Task: estimate the Stillinger-Weber (force field) result for a 2D sheet of MoTe4W (+1.6% in-plane biaxial strain).
Answer: lowest zone-center optical phonon frequency (negative if imaginary) 87.40 cm⁻¹

Q: What does PBE give for CdS3SeZn3 in Cm (+0.8% equibiaxial strain in (001))?
A: The lowest zone-center optical phonon frequency (negative if imaginary) is 52.91 cm⁻¹, the direction-averaged optical dielectric constant is 6.269 and the directionally averaged long-wavelength refractive index is 2.504.

Task: estimate the PET-OMAD-S (machine-learned potential) result for Ag2AuIn2 in Aea2.
Answer: lowest zone-center optical phonon frequency (negative if imaginary) -31.95 cm⁻¹

Task: estimate the PBE result for GeN8Si5 in Pm (uniaxial strain ε = +3% along [010]).
Answer: lowest zone-center optical phonon frequency (negative if imaginary) 147.9 cm⁻¹

Task: estimate the SevenNet-0+D3(BJ) (machine-learned potential) result for CrMoS4 in P-6m2 (+2.4% (0001) biaxial strain, out-of-plane dimension fixed).
Answer: lowest zone-center optical phonon frequency (negative if imaginary) 29.09 cm⁻¹

Q: What does rev-vdW-DF2 give for beta-tin selenide (+2% equibiaxial strain in (010))?
A: The lowest zone-center optical phonon frequency (negative if imaginary) is -62.39 cm⁻¹.

Task: estimate the PET-OMat-S (machine-learned potential) result for C2In2Mn3Re3 in Pmmm (remark: not the ground state).
Answer: lowest zone-center optical phonon frequency (negative if imaginary) 72.66 cm⁻¹

Q: What does SevenNet-l3i5 (machine-learned potential) give for GeSSeSn in P3m1?
A: The lowest zone-center optical phonon frequency (negative if imaginary) is 34.24 cm⁻¹.

Q: What does PET-OMat-S (machine-learned potential) give for Ag3Al8Ti in C222?
A: The lowest zone-center optical phonon frequency (negative if imaginary) is -46.06 cm⁻¹.

Q: What does PET-OMat-S (machine-learned potential) give for GeMgSSe in R3m?
A: The lowest zone-center optical phonon frequency (negative if imaginary) is 68.61 cm⁻¹.

Task: estimate the PET-MAD-S 1.6 (machine-learned potential) result for TaHf2NbSi4 in Pmmm.
Answer: lowest zone-center optical phonon frequency (negative if imaginary) -126.6 cm⁻¹

Q: What does vdW-DF-C09 give for Br3HgSr in R3c?
A: The lowest zone-center optical phonon frequency (negative if imaginary) is -104.1 cm⁻¹.